Calculated properties

Task: estimate the r²SCAN result for Al2 C1 Si1 Sr1 [Cmcm].
Answer: ΔH_f -0.05 eV atom⁻¹

Q: What does r²SCAN give for Re1 W3 Zr2 [P6_3/mmc]?
A: The ΔH_f is -0.21 eV atom⁻¹.

Task: estimate the r2SCAN+rVV10 result for Gd1 Hg7 Li1 S8 Se8 Zn7 [Cm].
Answer: ΔH_f -0.67 eV atom⁻¹

Q: What does r²SCAN give for Al3 Fe3 Si2 [P1]?
A: The ΔH_f is -0.25 eV atom⁻¹.

Q: What does r²SCAN give for Ni1 Rh1 Sb2 Y2 [I-42d]?
A: The ΔH_f is -1.01 eV atom⁻¹.

Task: estimate the rev-vdW-DF2 result for NbMoSe [P4/nmm].
Answer: ΔH_f -0.40 eV atom⁻¹

Task: estimate the r²SCAN result for lanthanum copper oxyselenide (LaCuOSe) [P4/nmm].
Answer: ΔH_f -2.22 eV atom⁻¹

Task: estimate the PBEsol result for Nb9 Pd9 Rh26 [Cm].
Answer: ΔH_f -0.44 eV atom⁻¹

Q: What does r²SCAN give for Pa1 V44 [I4/mmm]?
A: The ΔH_f is 0.00 eV atom⁻¹.

Q: What does r²SCAN give for Mg4 Zr5 [P6_3/mmc]?
A: The ΔH_f is 0.03 eV atom⁻¹.

Q: What does r2SCAN+rVV10 give for Mg14GeTe16 [I-42m]?
A: The ΔH_f is -0.88 eV atom⁻¹.

Task: estimate the r²SCAN result for B3 Na1 Sn1 Ti2 [P-3m1].
Answer: ΔH_f -0.73 eV atom⁻¹